First-principles data

amorphous InGaZnO4 of low density (4.75 g/cm³), O atom (bonded to 1 In and 2 Zn; 2.79 Å from the defect) at an O vacancy (charge 0; the missing O was bonded to 2 Ga and 1 Zn; nearest metals Ga at 2.1 Å, Ga at 2.4 Å, Zn at 2.6 Å, In at 3.6 Å and In at 3.6 Å) by r2SCAN (remark: such values missed their lab check; a learned potential made the glass) => electric quadrupole coupling constant C_Q of the O-17 nucleus 5.06 MHz, η (EFG) 0.29